DFT results

amorphous carbon-doped silicon oxide (SiCOH) with a methyl/Si molar ratio of two thirds (represented by Si27C18O45H54), one N2 molecule, at the bottleneck of one simulation cell, centered 2.03 Å from the nearest atom of the unperturbed glass, shortest guest–host contact N···H 2.57 Å by r2SCAN+rVV10 (remark: not checked against measurements; the glass is a bond-switching model; what the saddle joins is unconfirmed; one of the path's saddles is unconfirmed, so the barrier may be too low; the top is approximate, as no saddle converged) -> activation energy for permeation, from the gas phase to the top of the easiest path through the glass 0.04 eV, diffusion activation energy ED (maximum along the most favourable pathway through the glass, measured from the most stable site) 0.23 eV, ZPE correction to the activation energy of permeation 0.03 eV
hydrogenated amorphous silicon carbon nitride (SiCN:H) with 39 at.% H (model composition Si36N22C28H54), one Ne atom by r2SCAN on r2SCAN+rVV10 geometries (remark: not checked against measurements; the glass is a bond-switching model) -> energy barrier for permeation from the gas phase to the highest saddle point on the most favourable path through the glass, median across 5 simulation cells 0.20 eV, overall diffusion barrier along the optimal minimum-energy path (MEP) through the glass, referenced to the lowest-energy site (5-cell median) 0.24 eV
hydrogenated amorphous SiC with 42 atomic percent hydrogen (simulated as Si40C44H60), one CO2 molecule, at the bottleneck of one simulation cell, centered 1.48 Å from the nearest atom of the unperturbed glass, shortest guest–host contact C···H 2.00 Å by PBE0-D3(BJ) on r2SCAN+rVV10 geometries (remark: not checked against measurements; the glass is a bond-switching model; for the intact gas, which may also react with the glass) -> activation energy for permeation, from the gas phase to the top of the easiest path through the glass 0.78 eV, diffusion activation energy ED (maximum along the most favourable pathway through the glass, measured from the most stable site) 1.09 eV
amorphous Al2SiO5, one Ar atom, at one cell's bottleneck, in a ring of 5 Al and 5 O atoms, centred 1.04 Å from the nearest atom of the undisturbed glass, closest contact Ar to O 2.46 Å by PBE0-D3(BJ) on r2SCAN+rVV10 geometries (remark: not checked against measurements; a learned potential made the glass; bonds of the glass change) -> activation energy for permeation, from the gas phase to the top of the easiest path through the glass 4.06 eV, diffusion activation energy ED (maximum along the most favourable pathway through the glass, measured from the most stable site) 3.24 eV
low-density amorphous form of SiO2, one NH3 molecule, closest guest–host pair H···O at 2.16 Å, in one cell's bottleneck, bounded by a ring of 9 Si plus 9 O and centred 2.26 Å from the nearest atom of the glass without the guest by PBE0-D3(BJ) on r2SCAN+rVV10 geometries (remark: not checked against measurements; the glass is a bond-switching model; a lower path may be missing) -> activation energy for permeation, from the gas phase to the top of the easiest path through the glass 0.25 eV, diffusion activation energy ED (maximum along the most favourable pathway through the glass, measured from the most stable site) 1.00 eV
HfSiO4 (amorphous), one He atom by rev-vdW-DF2 on r2SCAN+rVV10 geometries (remark: not checked against measurements; a learned potential made the glass) -> energy barrier for permeation from the gas phase to the highest saddle point on the most favourable path through the glass, median across 5 simulation cells 0.53 eV, overall diffusion barrier along the optimal minimum-energy path (MEP) through the glass, referenced to the lowest-energy site (5-cell median) 0.55 eV
ZrO2 (amorphous), one Ne atom, closest guest–host pair Ne···O at 2.11 Å, in one cell's bottleneck, bounded by a ring of 4 Zr plus 4 O and centred 1.53 Å from the nearest atom of the glass without the guest by PBE0-D3(BJ) on r2SCAN+rVV10 geometries (remark: not checked against measurements; a learned potential made the glass) -> activation energy for permeation, from the gas phase to the top of the easiest path through the glass 3.08 eV, diffusion activation energy ED (maximum along the most favourable pathway through the glass, measured from the most stable site) 2.28 eV
amorphous SiN:H network in which H makes up 20% of the atoms (Si44N62H26 cell), one H2 molecule by r2SCAN+rVV10 (remark: not checked against measurements; the glass is a bond-switching model) -> energy barrier for permeation from the gas phase to the highest saddle point on the most favourable path through the glass, median across 5 simulation cells 0.92 eV, E_top − E_gas for permeation, ZPE included (highest point of the easiest path through the glass above the free-gas level, 5-cell median) 1.08 eV, overall diffusion barrier along the optimal minimum-energy path (MEP) through the glass, referenced to the lowest-energy site (5-cell median) 0.90 eV, ZPVE-corrected diffusion energy barrier (top of the easiest percolation path through the glass, lowest-energy site taken as zero, median over 5 cells) 0.96 eV